Computed values

ZrSiO4 (zirconium(IV) silicate) (Pmn21) by r2SCAN → formation energy -3.00 eV/atom; vs experiment: ZrSiO4 (α, I41/amd): formation enthalpy = -2031.2 kJ/mol (298 K)
N3TaZr (001) surface (Pnma), 12.0 Å film by r2SCAN → calculated smallest direct gap 0.645 eV
Ba3Sr (100) surface (C2/m), 6.1 Å film by vdW-DF (remark: doubtful) → density of states within about 0.2 eV of the Fermi level 1.363 states/eV per atom
Co3Fe13 (P4/mmm), neutral Fe antisite on the Co site (FeCo) (site 1 of 3), 32-atom cell, Co-rich by r2SCAN → formation energy 0.59 eV